Computed values

Mg3CdS3Se in Pmmm, orthorhombic by MACE-MPA-0 (machine-learned potential) => volume 19 Å³ per atom
Co3PdNi in R3m, rhombohedral by EAM (force field) => volume 12 Å³ per atom
Co2NiAg in P4mm, tetragonal by GGA-PBEsol => volume 12 Å³ per atom
CsCrVCl6 in P312 by PET-OMat-S (machine-learned potential) => volume 31 Å³ per atom
Sc8SnSiGe2S4 in C2/m by MACE-MPA-0 (machine-learned potential) => volume 20 Å³ per atom
TiRh2Sn in Immm, orthorhombic by PET-OMAD-S (machine-learned potential) => volume 15 Å³ per atom
Sr2PdCuAs2 in P-6m2, hexagonal by MACE-MPA-0 (machine-learned potential) => volume 24 Å³ per atom
Mg3Y2Lu2Co2 in P2/m, monoclinic by GGA-PBEsol => volume 22 Å³ per atom